trigonal Mo2W3Nb4 (P-3m1) was studied in DFT-PBEsol, where its lowest zone-center optical phonon frequency (negative if imaginary) equals 109.2 cm^-1.
ScHfP2 (P4/mmm) was studied in DFT-PBEsol, where its lowest zone-center optical phonon frequency (negative if imaginary) equals 123.0 cm^-1, its phonon-induced electrical resistivity parallel to the basal plane at 300 K equals 16.36 micro-ohm cm, its phonon-limited electrical resistivity ρc at 300 K equals 13.65 micro-ohm cm, its dimensionless electron–phonon coupling λel-ph equals 0.345 and its electron mean free path (EMFP) at 300 K equals 8.812 nm.
orthorhombic AlLa2Si2 (Immm) was studied in PET-OMat-S (machine-learned potential), where its lowest zone-center optical phonon frequency (negative if imaginary) equals 69.91 cm^-1.
monoclinic NbTa2CN2 (Pm) (shear strain of +1.5% between the [100] and [010] directions) was studied in DFT-r2SCAN, where its lowest zone-center optical phonon frequency (negative if imaginary) equals 132.2 cm^-1.